First-principles data

- reaction CNH* → NH* + C* on Si-terminated ZrSi2(021) (axes c < a < b): harmonic transition-state theory on RPBE//rev-vdW-DF2 lg(k_fwd/s⁻¹) at 200 °C 4.6, lg(k_fwd/s⁻¹) at 300 °C 6.1, lg(k_fwd/s⁻¹) at 400 °C 7.2, log10 of the reverse rate coefficient in s⁻¹ per surface site at 300 °C, for unit coverages of the reacting species -6.7
- Co(CH2CHCH)(a) → Co(a) + CH2CHCH(a) on the (0001) face of cobalt: harmonic transition-state theory on r2SCAN+rVV10//rev-vdW-DF2 (remark: the same calculation in rev-vdW-DF2 missed its lab check on barriers; the saddle has no imaginary mode on a rigid slab) lg(k_fwd/s⁻¹) at 200 °C 9.9, lg(k_fwd/s⁻¹) at 300 °C 10.4, lg(k_fwd/s⁻¹) at 400 °C 10.8, log10 of the reverse rate coefficient in s⁻¹ per surface site at 300 °C, for unit coverages of the reacting species 9.9